rhombohedral In2LaCsBr6 [R3, no. 146], neutral point defect Li_i, 40-atom cell
functional: DFT (PBEsol)
largest host-atom relaxation distance: 1.043 Å

tetragonal Ag6BaP2 [P4/mmm, no. 123], neutral point defect V_P, 36-atom cell, from the pure elements
functional: DFT (PBEsol)
energy of formation: 0.86 eV